Simulation summary

| Compound | Space group | System | Method | Result |
|---|---|---|---|---|
| F42PbPd7Zn6 | R-3 | - | r2SCAN0 | density 5.16 g/cm³; energy above competing phases 0 meV/atom |
| Nb5Te4W | Cmmm | - | r2SCAN+rVV10 | density 8.65 g/cm³; energy above competing phases 97 meV/atom; cohesive energy 5.56 eV/atom; states at Fermi level 0.46 per eV per atom |
| eta-AuSn4 | Ccce | (010) surface | r2SCAN | work function 4.05 eV |
| SbTcTi | F-43m | - | r2SCAN | density 7.49 g/cm³; energy above competing phases 299 meV/atom; cohesive energy 4.66 eV/atom; states at Fermi level 1.07 per eV per atom |